Computed values

At the r²SCAN+rVV10 level, the reaction [C6H5N]H* + AlH3(NMe3) → [C6H5N]AlH2(NMe3)* + H2 (AlH3(NMe3) = trihydrido(trimethylamine)aluminium) at a full inhibitor layer of aniline (bound by aniline → C6H6N* + ½ H2; 5.4 per nm²) on bare (111) face of copper (1.48 nm² cell) (remark: not checked against measurements; from a constrained structure, not a true saddle) shows an energy of the transition state with respect to the separated reactants of 3.97 eV and a ΔE‡ (from the adsorbed state) of 4.26 eV.